1. tetragonal Ag2CuS4Sb (I-42m), As atom occupying a S lattice site, 1 in 16: HSE06 density of states N(E) averaged over approximately EF ± 0.4 eV 0.112 states/eV per atom
2. rhombohedral Bi3La8SeTe4 (R-3m), neutral Se on the Te site (site 1 of 2), 32-atom cell, from the pure elements: r2SCAN energy of formation -0.4 eV
3. rhombohedral AsGa3In4P6 (R3m), Ge atom occupying a Ga lattice site (site 1 of 3), 1 in 9: PBEsol (remark: doubtful: it relaxed to a cell whose proportions differ from the given one's by over 8%) calculated highest occupied to lowest unoccupied eigenvalue gap 0.000 eV
4. cubic Co16Nb7W (P-43m): SevenNet-l3i5 (machine-learned potential) cell volume per atom 13 Å³/atom
5. monoclinic GaMgZn (C2/m), (100) face, 11.3 Å film: r2SCAN calculated band gap 0.0 eV
6. tetragonal AgBiSTe (P4/nmm), (100) face, 9.4 Å film: PBEsol surface formation energy 0.2 J m-2
7. orthorhombic AgCs2CuO4 (Amm2), (010) face, 10.4 Å film: HSE06 EA 2.0 eV
8. monoclinic Nb4S2Se2Ta (C2/m), neutral Ta on the Se site, 27-atom cell: r2SCAN density of states N(E) averaged over approximately EF ± 0.4 eV 0.518 states/eV per atom
9. 2H delafossite silver aluminum oxide, Nb atom occupying an Ag lattice site, 1 in 8: LDA (remark: doubtful) total spin magnetic moment of the cell 0.428 μB, highest spin magnetic moment among all atomic sites 0.087 μB
10. triclinic Al2As5Ga4P (P1), neutral P on the Al site (site 1 of 2), 24-atom cell, from the pure elements: PBEsol (remark: doubtful) energy of formation 2.4 eV
11. cubic K3S4W (I-43m), (001) face, 15.2 Å film: HSE06 calculated band gap 0.0 eV
12. monoclinic N2VZr2 (C2/m), (110) face, 12.3 Å film: r2SCAN density of states N(E) averaged over approximately EF ± 0.2 eV 0.524 states/eV per atom
13. orthorhombic BaCdS2 (Pnma), (001) face, 13.8 Å film: HISS calculated minimum direct band gap 3.477 eV
14. orthorhombic BrClPb (Pnma), (110) face, 7.8 Å film: HSE06 EA 3.1 eV
15. trigonal AcBi2KLi2 (P-3m1), (11-20) face, 9.8 Å film: HSE06 EA 2.6 eV
16. orthorhombic S2SnSr (Pmc2_1), Br atom occupying a S lattice site (next to 4 Sn and 2 Sr), 1 in 16: LDA (remark: doubtful: it includes the strain energy of another functional's geometry) ΔE_sub 0.2 eV
17. In3Ga2Te3Se2 (I4/mmm): PET-OMat-S (machine-learned potential) cell volume per atom 27 Å³/atom
18. hexagonal GaHf2N (P6_3/mmc), (10-10) face, 8.3 Å film: PET-MAD-S 1.6 (machine-learned potential) surface formation energy 2.5 J m-2
19. monoclinic CNNbTi (C2/m): PBEsol (remark: without LO-TO splitting) maximum zone-center phonon frequency (no LO-TO splitting) 680 cm^-1
20. UCu2P2 (P-3m1), (11-20) surface, 7.7 Å film: PBEsol (remark: doubtful) density of states N(E) averaged over approximately EF ± 0.2 eV 0.982 states/eV per atom, highest spin magnetic moment among all atomic sites 1.989 μB
21. tetragonal Ag5Mg4Zn (P4/mmm): vdW-DF-cx (remark: doubtful: it includes the strain energy of another functional's geometry) heat of formation -0.2 eV atom⁻¹
22. monoclinic Au5Ta (C2/m): PET-MAD-S 1.6 (machine-learned potential) cell volume per atom 18 Å³/atom
23. Cs2F6TlV, (110) film, about 13 Å thick, with Cl for the outermost F: PBEsol work function Φ 4.2 eV
24. BeSe (P4/nmm), neutral Be vacancy, 64-atom cell, Se-rich: r2SCAN+rVV10 (remark: doubtful: it includes the strain energy of another functional's geometry) energy of formation 1.7 eV